CuAu-I Ga$_{0.5}$Al$_{0.5}$As, tantalum incorporated on the gallium sublattice, ordered alloy / r2SCAN with HSE06 band edges (remark: spin-orbit coupling matters here, and is left out; less sure for a partly filled d or f shell) / charge-state transition level (2+/+) referenced to the VBM 0.34 eV / charge-state transition level (2+/+) under the CBM 1.51 eV / charge-state transition level (+/0) referenced to the VBM 0.85 eV / charge-state transition level (+/0) under the CBM 1.00 eV
EtOH adsorbed on Si(111), with one CH3 on each top Si atom, associative (non-dissociative) adsorption at 0.87 nm⁻² / r2SCAN+rVV10 (remark: not checked against measurements) / electronic adsorption energy ΔE$_{ads}$, exothermic negative -0.24 eV